Computed values

Q: What does AM05 give for InGa4P3Sb2 (space group R3m, rhombohedral) (under biaxial strain of +3% in the (0001) plane)?
A: The strain energy is 17.21 meV/atom and the half-trace of the in-plane stress tensor (compression negative) is 3.661 GPa.

Task: estimate the HSE06+BSE result for CsBrF2 (space group Pnnm, orthorhombic) (2 GPa).
Answer: lowest direct exciton binding energy 3.423 eV and lowest bright exciton energy 3.640 eV

Q: What does HSE give for In2AlGaSe4 (space group I-42m, tetragonal) (at the lattice parameters of In2AlGaTe4)?
A: The theoretical bandgap is 0.80 eV.

Q: What does GW (G₀W₀@HSE06) give for ScAuGe (space group F-43m, cubic)?
A: The theoretical bandgap is 0.47 eV.

Task: estimate the r²SCAN result for NaPbSb (space group F-43m).
Answer: heat of formation -0.27 eV per atom

Task: estimate the r²SCAN result for Ag2HgGeS4 (space group I-42m, tetragonal) (under biaxial strain of -2% in the (001) plane).
Answer: strain energy 3.207 meV/atom and half-trace of the in-plane stress tensor (compression negative) -1.131 GPa

Q: What does TASK give for Al2PSb (space group Pmc2_1, orthorhombic) (under uniaxial strain of +2.4% in the [001] direction)?
A: The theoretical minimum direct band gap is 1.900 eV.

Q: What does HSE give for AlB2-type YB2 (space group P6/mmm)?
A: The heat of formation is -0.63 eV per atom.

Q: What does optPBE-vdW give for MgScCuZn (space group F-43m)?
A: The incompressibility is 73 GPa.

Task: estimate the GGA-PBEsol result for Mg3HgS4 (space group P-43m) (at 2 GPa) (remark: without LO-TO splitting).
Answer: highest optical phonon frequency at Γ 365 cm^-1

Q: What does PBEsol+DMFT give for AuCrO2 (space group Cmcm)?
A: The theoretical bandgap is 1.22 eV.

Q: What does HISS+SOC give for Nb2Sn (space group Cmmm)?
A: The incompressibility is 174 GPa.